clean Ru(0001) surface, reaction HCOOH → CHO2* + H* (by C-H scission), surface cell area 1.01 nm², p = 10 Pa | transition-state theory on rev-vdW-DF2//r²SCAN+rVV10 (remark: this method missed its lab check on sticking probabilities; a lower path may exist; the saddle may be that of another motion) | lg(k/s⁻¹) for the reaction starting from the adsorbed state, 250 °C 8.2
α-cristobalite SiO2(101) surface with a single-silanol density of 4.9 nm⁻², reaction BuSH → SBu* + H* (by S-H scission, opening one of the surface's Si-O bonds; BuSH = butanethiol), surface cell area 1.63 nm², p = 10 Pa | transition-state theory on optB88-vdW//r²SCAN+rVV10 (remark: r2SCAN+rVV10 missed its lab check on sticking probabilities; with estimated vibrations) | lg(k/s⁻¹) for the reaction starting from the adsorbed state, 250 °C -5.3
TiN (100), bare, reaction [C4H9S]* + Mo(NMe2)4 → NMe2* + [C4H9S]Mo(NMe2)3 (Mo(NMe2)4 = tetrakis(dimethylamido)molybdenum) at a full inhibitor layer of butanethiol (bound by BuSH → C4H9S* + ½ H2; 5.6 per nm²), surface cell area 1.78 nm², p = 10 Pa | transition-state theory on optB88-vdW//r²SCAN+rVV10 (remark: not checked against measurements; from a constrained structure, not a true saddle; its electronic state is in doubt; the reference layer relaxed to a lower form; with estimated vibrations) | lg(k/s⁻¹) for the reaction starting from the adsorbed state, 250 °C -63.7
clean C54-TiSi2(001), reaction [C5H7O2]* + Hf(NMe2)4 → NMe2* + [C5H7O2]Hf(NMe2)3* (Hf(NMe2)4 = tetrakis(dimethylamido)hafnium) at a full inhibitor layer of acetylacetone (enol) (bound by Hacac → C5H7O2* + H*; 2.6 per nm²), surface cell area 1.57 nm², p = 10 Pa | transition-state theory on optB88-vdW//r²SCAN+rVV10 (remark: not checked against measurements; from a constrained structure, not a true saddle; the slab has a lower form; with estimated vibrations) | lg(k/s⁻¹) for the reaction starting from the adsorbed state, 250 °C -11.2
amorphous Si3N4 with 4.3 NH2 and 4.3 NH per nm², reaction N-H* + Ru(PhEt)(Et-chd) → N-Ru(Et-chd)(PhEt·H)* (Ru(PhEt)(Et-chd) = (1-ethyl-1,4-cyclohexadiene)(ethylbenzene)ruthenium) at a full inhibitor layer of acetic acid (bound by AcOH + NH2* → C2H3O2* + NH3; 4.3 per nm²), less one molecule per cell,, 1.16 nm² cell, gas at 10 Pa | transition-state theory on rev-vdW-DF2//r²SCAN+rVV10 (remark: not checked against measurements; a spectator ligand has slipped on or left its metal; an unconfirmed saddle; crowded by its periodic images; its edge-sharing tetrahedra may be unusually reactive; one patch of a glass that a learned potential made; the slab has a lower form; with estimated vibrations) | lg(k/s⁻¹) for the reaction starting from the adsorbed state, 250 °C -12.3
a-InGaZnO4 slab with 6.9 surface OH per nm², reaction O-[C3H9Si]* + HfCl4 → O-HfCl3* + [C3H9Si]Cl at a full inhibitor layer of (dimethylamino)trimethylsilane (bound by SiMe3(NMe2) + H* → SiC3H9* + C2H7N; 3.4 per nm²), less one molecule per cell,, surface cell area 1.16 nm², p = 10 Pa | transition-state theory on rev-vdW-DF2//r²SCAN+rVV10 (remark: not checked against measurements; one patch of a glass that a learned potential made; the slab has a lower form; with estimated vibrations) | lg(k/s⁻¹) for the reaction starting from the adsorbed state, 250 °C 0.4
amorphous HfO2 with 6.7 OH per nm², reaction O-H* + Ru(C6H6)(chd) → O-Ru(chd)(C6H6·H)* (Ru(C6H6)(chd) = (benzene)(1,3-cyclohexadiene)ruthenium), 1.19 nm² cell, gas at 10 Pa | transition-state theory on rev-vdW-DF2//r²SCAN+rVV10 (remark: this method missed its lab check on sticking probabilities; a lower path may exist; one patch of a glass that a learned potential made; with estimated vibrations) | lg(k/s⁻¹) for the reaction starting from the adsorbed state, 250 °C -5.6
bare Mo(110), reaction Ru(tmm)(CO)3 → C7H5O3Ru* + H* (by C-H scission; Ru(tmm)(CO)3 = tricarbonyl(trimethylenemethane)ruthenium) at a full inhibitor layer of 3-hexyne (bound by hexyne → C6H9* + ½ H2; 3.3 per nm²), 1.54 nm² cell, gas at 10 Pa | transition-state theory on rev-vdW-DF2//r²SCAN+rVV10 (remark: not checked against measurements; with estimated vibrations) | lg(k/s⁻¹) for the reaction starting from the adsorbed state, 250 °C -10.3
amorphous Al2O3 with 7.2 OH per nm², reaction O-H* + Mo(NtBu)2(NMe2)2 → O-Mo(NtBu)2(NMe2)* + HNMe2 (Mo(NtBu)2(NMe2)2 = bis(tert-butylimido)bis(dimethylamido)molybdenum) at a full inhibitor layer of aniline (bound by aniline + OH* → C6H6N* + H2O; 4.5 per nm²), less one molecule per cell,, 1.11 nm² cell, gas at 10 Pa | transition-state theory on optB88-vdW//r²SCAN+rVV10 (remark: not checked against measurements; crowded by its periodic images; from a constrained structure, not a true saddle; one patch of a glass that a learned potential made; the slab has a lower form; with estimated vibrations) | lg(k/s⁻¹) for the reaction starting from the adsorbed state, 250 °C -48.9
bare Cu(111), reaction RuO4 → RuO3* + O* at a full inhibitor layer of butylamine (bound by BuNH2 → C4H10N* + ½ H2; 6.1 per nm²), 1.48 nm² cell, gas at 10 Pa | transition-state theory on optB88-vdW//r²SCAN+rVV10 (remark: not checked against measurements; from a constrained structure, not a true saddle; the adsorbed precursor is ionized, so this holds only at about one per cell; the rate leaves out the wait in a deeper state, so may be far too fast; the top may be a constrained point on the way into the layer; with estimated vibrations) | lg(k/s⁻¹) for the reaction starting from the adsorbed state, 250 °C -4.8
clean W(110) surface, reaction [C2H5O]* + Hf(NEtMe)4 → NEtMe* + [C2H5O]Hf(NEtMe)3 (Hf(NEtMe)4 = tetrakis(ethylmethylamido)hafnium) at a full inhibitor layer of ethanol (bound by EtOH → C2H5O* + ½ H2; 6.7 per nm²), surface cell area 1.48 nm², p = 10 Pa | transition-state theory on optB88-vdW//r²SCAN+rVV10 (remark: not checked against measurements; a structure isn't fully relaxed; an inhibitor lifts off the surface, over an unknown barrier; from a constrained structure, not a true saddle; with estimated vibrations) | lg(k/s⁻¹) for the reaction starting from the adsorbed state, 250 °C -37.3
amorphous Ta2O5 with 4.7 OH per nm², reaction O-[C4H12NSi]* + Hf(NMe2)4 → O-Hf(NMe2)3* + [C4H12NSi]NMe2 (Hf(NMe2)4 = tetrakis(dimethylamido)hafnium) at a full inhibitor layer of bis(dimethylamino)dimethylsilane (bound by SiMe2(NMe2)2 + H* → SiC4H12N* + C2H7N; 3.1 per nm²), less one molecule per cell,, 1.27 nm² cell, gas at 10 Pa | transition-state theory on rev-vdW-DF2//r²SCAN+rVV10 (remark: not checked against measurements; from a constrained structure, not a true saddle; one patch of a glass that a learned potential made; other bonds change too; the slab has a lower form; the true top may be higher; with estimated vibrations) | lg(k/s⁻¹) for the reaction starting from the adsorbed state, 250 °C -6.6
amorphous WO3 with 4.1 OH/nm² (model of the native oxide on W), reaction O-[C4H13NSi]* + MoO2Cl2 → O-MoOCl2(O[C4H13NSi])* at a full inhibitor layer of bis(dimethylamino)dimethylsilane (bound by SiMe2(NMe2)2 + 2 H* → SiC4H13N* + C2H7N; 2.0 per nm²), less one molecule per cell,, surface cell area 1.46 nm², p = 10 Pa | transition-state theory on rev-vdW-DF2//r²SCAN+rVV10 (remark: not checked against measurements; one patch of a glass that a learned potential made; with estimated vibrations) | lg(k/s⁻¹) for the reaction starting from the adsorbed state, 400 °C -0.2
a-TiO2 slab with 4.1 surface OH per nm², reaction Ru(tmm)(CO)3 → Ru(tmm)(CO)2* + CO (Ru(tmm)(CO)3 = tricarbonyl(trimethylenemethane)ruthenium) at a full inhibitor layer of butylphosphonic acid (bound by BuPO3H2 + OH* → PC4H10O3* + H2O; 3.4 per nm²), surface cell area 1.46 nm², p = 10 Pa | transition-state theory on HSE06-D3(BJ)//r²SCAN+rVV10 (remark: not checked against measurements; one patch of a glass that a learned potential made; with estimated vibrations) | lg(k/s⁻¹) for the reaction starting from the adsorbed state, 250 °C -10.6
Cu2O(100) with 5.6 bridging OH per nm² (a model of copper's native oxide), reaction MoOCl4 → MoOCl3* + Cl*, 1.43 nm² cell, gas at 10 Pa | transition-state theory on rev-vdW-DF2//r²SCAN+rVV10 (remark: this method missed its lab check on sticking probabilities; a spin crossing wasn't calculated; an electron probably moves on adsorption) | lg(k/s⁻¹) for the reaction starting from the adsorbed state, 250 °C 7.3
Si(100)-(2×1), with one Cl on each dimer atom, reaction MoO2Cl2 → MoOCl* + O* + Cl* (in which further bonds part too, opening one of the surface's Si-Si bonds, with one of its O inserted into a bond of the surface), 1.18 nm² cell, gas at 10 Pa | transition-state theory on rev-vdW-DF2//r²SCAN+rVV10 (remark: this method missed its lab check on sticking probabilities; a lower path may exist; a structure isn't fully relaxed; its electronic state is in doubt; other bonds change too; the saddle may be that of another motion; with estimated vibrations) | lg(k/s⁻¹) for the reaction starting from the adsorbed state, 250 °C -4.7